Calculated properties

Task: estimate the r²SCAN+SOC result for RbLiCdTe2 (I-4m2, No. 119).
Answer: spin-orbit splitting energy Δ0 of the valence band 0.80 eV, VB spin splitting 0.00 meV, VB spin-splitting coefficient α 0.07 eV Å, spin-splitting energy ΔE (CB) 0.00 meV and conduction-band spin-splitting coefficient α 0.19 eV Å

Task: estimate the r²SCAN+SOC result for LiAgCu2Cl4 (I-42m, No. 121).
Answer: spin-orbit splitting energy Δ0 of the valence band 0.10 eV, VB spin splitting 0.00 meV and spin-splitting energy ΔE (CB) 0.00 meV

Q: What does r²SCAN+SOC give for Ba2Sr3CaS6 (C2/m, No. 12)?
A: The spin-orbit splitting energy Δ0 of the valence band is 0.12 eV, the VB spin splitting is 0.00 meV, the VB spin-splitting coefficient α is 0.00 eV Å, the spin-splitting energy ΔE (CB) is 0.00 meV and the conduction-band spin-splitting coefficient α is 0.00 eV Å.

Task: estimate the r²SCAN+SOC result for AgCd2GaSe4 (I-42m, No. 121).
Answer: spin-orbit splitting energy Δ0 of the valence band 0.27 eV, VB spin splitting 23 meV, VB spin-splitting coefficient α 0.34 eV Å, spin-splitting energy ΔE (CB) 0.00 meV and conduction-band spin-splitting coefficient α 0.05 eV Å

Q: What does r²SCAN+SOC give for Zn2SnSiAs4 (I-42m, No. 121)?
A: The spin-orbit splitting energy Δ0 of the valence band is 0.28 eV, the VB spin splitting is 0.00 meV, the VB spin-splitting coefficient α is 0.15 eV Å, the spin-splitting energy ΔE (CB) is 0.00 meV and the conduction-band spin-splitting coefficient α is 0.20 eV Å.

Q: What does r²SCAN+SOC give for MgZnSe2 (P3m1)?
A: The spin-orbit splitting energy Δ0 of the valence band is 0.37 eV, the VB spin splitting is 0.00 meV and the spin-splitting energy ΔE (CB) is 0.00 meV.

Q: What does r²SCAN+SOC give for AuGe12Si16P3 (P1, No. 1)?
A: The spin-orbit splitting energy Δ0 of the valence band is 0.17 eV, the VB spin splitting is 0.00 meV, the VB spin-splitting coefficient α is 0.27 eV Å, the spin-splitting energy ΔE (CB) is 0.00 meV and the conduction-band spin-splitting coefficient α is 0.08 eV Å.

Q: What does r²SCAN+SOC give for SrHfS3 (R-3, No. 148)?
A: The spin-orbit splitting energy Δ0 of the valence band is 0.17 eV, the VB spin splitting is 0.00 meV, the VB spin-splitting coefficient α is 0.00 eV Å, the spin-splitting energy ΔE (CB) is 0.00 meV and the conduction-band spin-splitting coefficient α is 0.00 eV Å.

Task: estimate the r²SCAN+SOC result for Zr2RuPdSb2 (I-42d, No. 122).
Answer: spin-orbit splitting energy Δ0 of the valence band 0.15 eV, VB spin splitting 0.00 meV and spin-splitting energy ΔE (CB) 0.00 meV

Q: What does r²SCAN+SOC give for Zn5SeS4 (I-4m2, No. 119)?
A: The spin-orbit splitting energy Δ0 of the valence band is 0.15 eV, the VB spin splitting is 0.00 meV and the spin-splitting energy ΔE (CB) is 0.00 meV.

Task: estimate the r²SCAN+SOC result for Cu2HgSiSe4 (I-42m, No. 121).
Answer: spin-orbit splitting energy Δ0 of the valence band 0.11 eV, VB spin splitting 2 meV, VB spin-splitting coefficient α 0.18 eV Å, spin-splitting energy ΔE (CB) 0.00 meV and conduction-band spin-splitting coefficient α 0.22 eV Å

Task: estimate the r²SCAN+SOC result for Lu2SeS2 (Immm, No. 71).
Answer: spin-orbit splitting energy Δ0 of the valence band 0.24 eV, VB spin splitting 0.00 meV, VB spin-splitting coefficient α 0.00 eV Å, spin-splitting energy ΔE (CB) 0.00 meV and conduction-band spin-splitting coefficient α 0.00 eV Å

Task: estimate the r²SCAN+SOC result for HfFeRuGe (F-43m).
Answer: spin-orbit splitting energy Δ0 of the valence band 0.002 eV, VB spin splitting 0.00 meV and spin-splitting energy ΔE (CB) 0.00 meV

Q: What does r²SCAN+SOC give for B2AsP (I-42d, No. 122)?
A: The spin-orbit splitting energy Δ0 of the valence band is 0.12 eV, the VB spin splitting is 0.00 meV and the spin-splitting energy ΔE (CB) is 0.00 meV.

Q: What does r²SCAN+SOC give for LaAcAs2 (R-3m, No. 166)?
A: The spin-orbit splitting energy Δ0 of the valence band is 0.36 eV, the VB spin splitting is 0.00 meV, the VB spin-splitting coefficient α is 0.00 eV Å, the spin-splitting energy ΔE (CB) is 0.00 meV and the conduction-band spin-splitting coefficient α is 0.00 eV Å.

Q: What does r²SCAN+SOC give for Cu2CdSiTe2S2 (C2)?
A: The spin-orbit splitting energy Δ0 of the valence band is 0.20 eV, the VB spin splitting is 6 meV, the VB spin-splitting coefficient α is 0.33 eV Å, the spin-splitting energy ΔE (CB) is 0.00 meV and the conduction-band spin-splitting coefficient α is 0.17 eV Å.

Q: What does r²SCAN+SOC give for CdZnSe2 (R3m, No. 160)?
A: The spin-orbit splitting energy Δ0 of the valence band is 0.35 eV, the VB spin splitting is 0.00 meV, the spin-splitting energy ΔE (CB) is 0.00 meV and the conduction-band spin-splitting coefficient α is 0.07 eV Å.

Q: What does r²SCAN+SOC give for TlAg3TiTe4 (P-43m)?
A: The spin-orbit splitting energy Δ0 of the valence band is 0.25 eV, the VB spin splitting is 4 meV, the spin-splitting energy ΔE (CB) is 130 meV and the conduction-band spin-splitting coefficient α is 0.55 eV Å.

Q: What does r²SCAN+SOC give for La2ScAlS6 (P21/c, No. 14)?
A: The spin-orbit splitting energy Δ0 of the valence band is 0.14 eV, the VB spin splitting is 0.00 meV, the VB spin-splitting coefficient α is 0.00 eV Å, the spin-splitting energy ΔE (CB) is 0.00 meV and the conduction-band spin-splitting coefficient α is 0.00 eV Å.

Q: What does r²SCAN+SOC give for CsCl-type CsF (Pm-3m)?
A: The spin-orbit splitting energy Δ0 of the valence band is 0.17 eV, the VB spin splitting is 0.00 meV, the VB spin-splitting coefficient α is 0.00 eV Å, the spin-splitting energy ΔE (CB) is 0.00 meV and the conduction-band spin-splitting coefficient α is 0.00 eV Å.

Q: What does r²SCAN+SOC give for Y5AgSe8 (F-43m)?
A: The spin-orbit splitting energy Δ0 of the valence band is 0.23 eV, the VB spin splitting is 0.00 meV and the spin-splitting energy ΔE (CB) is 0.00 meV.

Q: What does r²SCAN+SOC give for cubic double perovskite Ba2CaMoO6?
A: The spin-orbit splitting energy Δ0 of the valence band is 0.018 eV, the VB spin splitting is 0.00 meV, the VB spin-splitting coefficient α is 0.00 eV Å, the spin-splitting energy ΔE (CB) is 0.00 meV and the conduction-band spin-splitting coefficient α is 0.00 eV Å.

Task: estimate the r²SCAN+SOC result for BeSiAsP (Cc, No. 9).
Answer: spin-orbit splitting energy Δ0 of the valence band 0.17 eV, VB spin splitting 1 meV, VB spin-splitting coefficient α 0.12 eV Å and spin-splitting energy ΔE (CB) 7 meV

Task: estimate the r²SCAN+SOC result for CsPaO3 (Pm-3m).
Answer: spin-orbit splitting energy Δ0 of the valence band 1.43 eV, VB spin splitting 0.00 meV, VB spin-splitting coefficient α 0.00 eV Å, spin-splitting energy ΔE (CB) 0.00 meV and conduction-band spin-splitting coefficient α 0.00 eV Å

Task: estimate the r²SCAN+SOC result for Sc2TeSe2 (Immm, No. 71).
Answer: spin-orbit splitting energy Δ0 of the valence band 0.64 eV, VB spin splitting 0.00 meV, VB spin-splitting coefficient α 0.00 eV Å, spin-splitting energy ΔE (CB) 0.00 meV and conduction-band spin-splitting coefficient α 0.00 eV Å

Q: What does r²SCAN+SOC give for AcBrClF (R3m, No. 160)?
A: The spin-orbit splitting energy Δ0 of the valence band is 0.54 eV, the VB spin splitting is 5 meV, the VB spin-splitting coefficient α is 0.10 eV Å and the spin-splitting energy ΔE (CB) is 0.00 meV.

Q: What does r²SCAN+SOC give for LiMgP (Pnma)?
A: The spin-orbit splitting energy Δ0 of the valence band is 0.051 eV, the VB spin splitting is 0.00 meV, the VB spin-splitting coefficient α is 0.00 eV Å, the spin-splitting energy ΔE (CB) is 0.00 meV and the conduction-band spin-splitting coefficient α is 0.00 eV Å.

Task: estimate the r²SCAN+SOC result for MoSI (F-43m, No. 216).
Answer: spin-orbit splitting energy Δ0 of the valence band 0.019 eV, VB spin splitting 0.00 meV and spin-splitting energy ΔE (CB) 0.00 meV

Q: What does r²SCAN+SOC give for Cu2GaAlTe4 (I-4, No. 82)?
A: The spin-orbit splitting energy Δ0 of the valence band is 0.52 eV, the VB spin splitting is 0.00 meV, the VB spin-splitting coefficient α is 0.10 eV Å, the spin-splitting energy ΔE (CB) is 2 meV and the conduction-band spin-splitting coefficient α is 0.24 eV Å.

Task: estimate the r²SCAN+SOC result for La3BeAlS7 (P63, No. 173).
Answer: spin-orbit splitting energy Δ0 of the valence band 0.12 eV, VB spin splitting 0.00 meV, VB spin-splitting coefficient α 0.07 eV Å and spin-splitting energy ΔE (CB) 0.00 meV

Q: What does r²SCAN+SOC give for BaSrZnAs2 (Cmc21, No. 36)?
A: The spin-orbit splitting energy Δ0 of the valence band is 0.23 eV, the VB spin splitting is 0.00 meV, the VB spin-splitting coefficient α is 0.15 eV Å, the spin-splitting energy ΔE (CB) is 0.00 meV and the conduction-band spin-splitting coefficient α is 0.09 eV Å.

Task: estimate the r²SCAN+SOC result for Li5CuSe3 (C2/c).
Answer: spin-orbit splitting energy Δ0 of the valence band 0.11 eV, VB spin splitting 0.00 meV, VB spin-splitting coefficient α 0.00 eV Å, spin-splitting energy ΔE (CB) 0.00 meV and conduction-band spin-splitting coefficient α 0.00 eV Å